RuTa$_{4}$W(110) surface [P4/mmm, #123], 6.8 Å thick layer by r²SCAN+SOC -> density of states within about 0.2 eV of the Fermi level 0.990 states/eV per atom
Cd$_{3}$Gd(10$\bar{1}$0) surface [P6$_{3}$/mmc, #194], 11.4 Å thick layer by GGA-PBEsol (remark: doubtful) -> density of states within about 0.2 eV of the Fermi level 1.129 states/eV per atom
Ag$_{2}$AuPt [R$\bar{3}$m, #166] by r²SCAN -> density of states within about 0.2 eV of the Fermi level 0.328 states/eV per atom, mean Fermi velocity 10.09 10⁵ m/s
AgPdSn$_{2}$ [P$\bar{3}$m1, #164] by GGA-PBEsol -> density of states within about 0.2 eV of the Fermi level 0.344 states/eV per atom, mean Fermi velocity 9.999 10⁵ m/s, shear modulus (Hill average) 23.97 GPa, Young's modulus (Hill average) 66.22 GPa, elastic constant C11 112.3 GPa, elastic constant C12 92.83 GPa
AgRh$_{2}$Sn$_{2}$, (100)-oriented slab, thickness: approx. 11 Å, indexing: ordered cell by DFT-LDA -> density of states within about 0.2 eV of the Fermi level 0.564 states/eV per atom
Cu$_{2}$MoTi$_{3}$ [P4/mmm, #123] by GGA-PBEsol -> density of states within about 0.2 eV of the Fermi level 1.181 states/eV per atom, shear modulus (Hill average) 46.94 GPa, Young's modulus (Hill average) 127.7 GPa, elastic constant C11 217.0 GPa, elastic constant C12 134.5 GPa, elastic constant C13 123.6 GPa
Rh$_{3}$ScY$_{2}$ [P4/mmm, #123] by MS1 (remark: doubtful) -> density of states within about 0.2 eV of the Fermi level 0.353 states/eV per atom
B$_{2}$Ti$_{2}$W, (100)-oriented slab, ~9 Å thick, indexed on the ordered crystal's axes, outermost Ti replaced by Hf by GGA-PBEsol -> density of states within about 0.2 eV of the Fermi level 0.593 states/eV per atom
ZnInGa [C2/m] by r²SCAN -> density of states within about 0.2 eV of the Fermi level 0.324 states/eV per atom
MoN$_{2}$Zr(010) surface [Pnma, #62], 4.5 Å thick layer by GGA-PBEsol -> density of states within about 0.2 eV of the Fermi level 0.660 states/eV per atom
Ca$_{2}$Ni$_{2}$Zn(100) surface [Immm, #71], 6.1 Å thick layer by HSE (remark: doubtful) -> density of states within about 0.2 eV of the Fermi level 0.368 states/eV per atom
TiV$_{5}$ [C2/m, #12] by DFT-LDA -> density of states within about 0.2 eV of the Fermi level 1.757 states/eV per atom